First-principles data

Cd6S3Se2Te (Cm, no. 8), +1% biaxial strain in the (001) plane by PBE (remark: doubtful) -> hole eff. mass (directional harmonic avg.) 0.251 m₀
Bi3SbSe6 (R-3m) by MACE-MPA-0+D3(BJ) (machine-learned potential) -> volume 27.8 A^3/atom
Ga3Li (Pm-3m, no. 221) by PBEsol+D3(BJ) -> volume 15.4 A^3/atom
Ca4O5Zn (I4/mmm, no. 139) by MACE-MPA-0 (machine-learned potential) -> volume 13.4 A^3/atom
S8Sn3Zr (R-3m, no. 166), +1.5% biaxial strain in the (0001) plane by PBEsol -> out-of-plane strain ε_⊥ for the (0001) orientation -0.706 %
fluorite-type H2Lu (Fm-3m, no. 225) by PBEsol -> lowest zone-centre optic mode frequency (negative when imaginary) 996.7 cm^-1
LiNaNb2O6 (R3, no. 146) by HSE06@PBE -> theoretical bandgap energy 5.07 eV
ordered Mg0.4Zn0.6O (Cm, no. 8) by MACE-MPA-0 (machine-learned potential) (remark: without LO-TO splitting) -> highest optical phonon frequency at Γ 548 cm^-1